Calculated properties

Task: estimate the r2SCAN meta-GGA result for TiZnInGa in Pmmm.
Answer: ρλ along the worst axis 16.9 ×10⁻¹⁶ Ω m²

Task: estimate the r2SCAN meta-GGA result for Ti5TaC6 in #12.
Answer: ρλ along the worst axis 15.8 ×10⁻¹⁶ Ω m²